Computed values

rev-vdW-DF2 gives the band of the O-C stretch of CH3 bonded to O (the higher in wavenumber of 2 such; 2 modes per cell) at the reacting site after the step Hf-O-H* + Ti(OMe)4 → Hf-O-Ti(OMe)3* + MeOH (earlier: HfCl4 binds at O-H and loses Cl as HCl, then H2O replaces the grafted group's Cl with OH, releasing HCl (three times)) on α-cristobalite SiO2(101) surface with 4.9 single silanol groups per nm² (A_cell = 1.6 nm²) (remark: not checked against measurements; the product may have lower forms) a per-cell infrared absorption intensity for light polarized normal to the surface of 170 km/mol.